Computed values

Compound, Space group, Case, Theory, Remark, Result
"H-covered Si(001)-2×1, strained by +1.5% in its plane", -, "neutral N atom on Si's site, 2.44 nm² cell", HSE06-D3(BJ)//r2SCAN+rVV10, r2SCAN+rVV10 missed its lab check; includes a rearrangement of the surface; the dopant has lost some of that site's bonds, segregation energy from the ninth atomic layer to the second atomic layer (negative if favourable) -1.05 eV
4H-SiC, No. 186, "(Hᵢ–Si_C) defect complex, in its lowest form at each charge", DFT-HSE06, not checked against measurements, "lowest principal value of the elastic dipole (positive if it expands the crystal) (charge -1, Fermi level at the valence band top) 23.7 eV; middle principal value of the elastic dipole (positive if it expands the crystal) (charge -1, Fermi level at the valence band top) 24.2 eV; highest principal value of the elastic dipole (positive if it expands the crystal) (charge -1, Fermi level at the valence band top) 31.0 eV"